Calculated properties

| compound | symmetry | method | calculated DD-RSH-CAM minimum direct gap minus fundamental gap [eV] |
|---|---|---|---|
| InO | I4/mmm | DD-RSH-CAM with spin-orbit coupling | 0.00 |
| RaTiO₃ | R3m | DD-RSH-CAM with spin-orbit coupling | 0.05 |
| ScInS₃ | I4₁md | DD-RSH-CAM with spin-orbit coupling | 0.01 |
| Rb₂SiAs₂ | Ibam | DD-RSH-CAM with spin-orbit coupling | 0.51 |
| Cs₂Mg₂Te₃ | C2/m | DD-RSH-CAM with spin-orbit coupling | 0.05 |
| α-HgS | - | DD-RSH-CAM with spin-orbit coupling | 0.07 |
| RbLuSe₂ | R3̄m | DD-RSH-CAM with spin-orbit coupling | 0.86 |
| Mg₃TeSe₂ | Cc | DD-RSH-CAM with spin-orbit coupling | 0.00 |